Simulation summary

## CeNi9Si2 [I4_1/amd, tetragonal], neutral nickel vacancy defect (12-fold site), 24-atom cell, from the pure elements
DFT-PBEsol results
energy of formation: 1.91 eV